Computed values

PET-OMat-S (machine-learned potential) run on La2AuZn [P4/mmm] (remark: without LO-TO splitting) finished: ω_max(Γ) = 109 cm⁻¹
LDA run on MoTe2, two-dimensional (2D) nanosheet finished: IP = 5.10 eV